The (11-20) face of AlIn2P3 (P3m1, No. 156) (8.1 Å film) was studied in r²SCAN, where its electron affinity equals 3.98 eV.